Within r2SCAN meta-GGA, TcKCl3 (space group No. 9) is found to have an a-axis length of 8.377 Å, a lattice parameter b of 14.04 Å and a lattice constant c of 8.811 Å. Within r2SCAN meta-GGA, NiTa5ZrGe2 (space group No. 38) is found to have a density of states within about 0.4 eV of the Fermi energy of 0.427 states/eV per atom and a ΔE_mix vs. P-62m Zr6NiGe2 and P-62m Ta6NiGe2 of 37.3 meV atom⁻¹. The (110) surface of In5Y4Sr (space group No. 123) (10.6 Å film) was studied in DFT (PBEsol), where its work function equals 3.45 eV. Nb substituting for Al (15-fold site) in Fe3Al2Si3 (space group P-1) (1 in 8) was studied in DFT (PBEsol), where its total spin moment m_s of the cell equals 1.934 μ_B and its maximum local spin moment equals 0.280 μ_B. The (110) surface of Ir3Nb2Mg (space group No. 123) (8.2 Å film) was studied in HSE03, where its work function equals 4.50 eV. An atomically thin sheet of HfLi2Br6 (space group No. 162) (1 layer) was studied in SevenNet-0+D3(BJ) (machine-learned potential), where its formation energy equals -1.69 eV per atom. Within HSE06 hybrid DFT, CuIn2AsSe2 (space group I-4m2) is found to have a calculated widest gap in the density of states around E_F of 0.526 eV and a calculated energy gap between occupied and unoccupied states of 0.526 eV. A neutral Si-on-Fe antisite in CaFe2SiP (space group I4mm) (25-atom cell) was studied in DFT-LDA, where its density of states within about 0.4 eV of the Fermi energy equals 0.733 states/eV per atom. Within r2SCAN+SOC, Re_Pd in B2 CuPd (space group No. 221) (1 in 16) (remark: doubtful: it includes the strain energy of another functional's geometry) is found to have a substitution energy of 2.17 eV. Sn2GaZr5 (space group No. 140) was studied in DFT (PBEsol), where its C33 equals 177.8 GPa, its C44 equals 45.91 GPa, its polycrystalline Poisson's ratio ν (Hill average) equals 0.285, its longitudinal acoustic velocity (polycrystalline average) equals 5.092 km s⁻¹, its aggregate shear-wave velocity V_S equals 2.791 km s⁻¹ and its elastic Debye temperature θ_D equals 336.2 K. Cr_Cu in stannite CZGeS (1 in 10) was studied in DD-r2SCANH (remark: doubtful), where its calculated widest gap in the density of states around E_F equals 0.954 eV. As measured, undoped Cu2ZnGeS4 (stannite, I-42m) has a band gap of 2.25 eV (300 K, direct). S_Te in moncheite (platinum ditelluride) (1 in 18) was studied in HSE06 hybrid DFT, where its density of states within about 0.4 eV of the Fermi energy equals 0.295 states/eV per atom. AuCuAgI4 (space group No. 5) was studied in GFN1-xTB (tight binding), where its density of states within about 0.4 eV of the Fermi energy equals 1.182 states/eV per atom. Within r2SCAN+SOC, the (010) surface of WNbHf2C4 (space group No. 12) (4.7 Å film) (remark: doubtful: it includes the strain energy of another functional's geometry) is found to have a surface energy σ of 3.40 J/m^2. Nb_Al in aluminium diboride (space group No. 164) (1 in 18) was studied in HSE06 hybrid DFT, where its density of states within about 0.4 eV of the Fermi energy equals 0.095 states/eV per atom. Within HSE06 hybrid DFT, the (001) surface of SnIn2O5 (space group No. 63) (10.5 Å film) is found to have an ionization energy of 7.60 eV.